Simulation summary

According to LDA+SOC, Hf<sub>3</sub>SSe<sub>4</sub>Te in P3m1 (uniaxially strained by +1% along [11-20]) has a N(E) within ~0.2 eV of E<sub>F</sub> of 0.189 states/eV per atom.